Calculated properties

Formula  System  Theory  Remark  C_Q(⁶⁷Zn) [MHz]
amorphous-phase InGaZnO₄  Zn atom (bonded to 4 O; to 5 O without the defect; 3.19 Å from the defect) at an O vacancy holding two H (charge 0; as one H on metal and a hydroxyl; the missing O was bonded to 3 In; nearest metals In at 2.0 Å, In at 2.1 Å, In at 2.3 Å, Zn at 3.0 Å and Zn at 3.2 Å)  HSE06 on r2SCAN geometries  such values missed their lab check; a learned potential made the glass; it may ionize in a larger cell; includes a lasting rearrangement of the glass  29.3